Calculated properties

| Crystal | Symmetry | Method | Volume per atom [Å³ per atom] |
|---|---|---|---|
| Al3Li | P6_3/mmc | r²SCAN | 16.0 |
| CuKGe | P2_13 | r²SCAN | 24.2 |
| Ta2Sr3O8 | Pc | HSE06 | 15.4 |
| Ti3CBi | Cmcm | r2SCAN+rVV10 | 16.0 |
| TiCu4Se4 | I-42m | HSE06 | 20.3 |
| SnCu2Na | R-3m | r2SCAN+rVV10 | 21.9 |
| Ga5FeSc | P4/mmm | r²SCAN | 16.2 |
| TiRhLaPbO6 | Pc | r²SCAN | 12.2 |
| Ac4Al3CrO12 | P4/mmm | r²SCAN | 11.7 |
| Ni5Co3O16 | R-3m | r²SCAN | 10.1 |
| La4Ni2O9 | P42/nnm | r2SCAN+U | 12.8 |
| Zr2CN | R-3m | r²SCAN | 12.6 |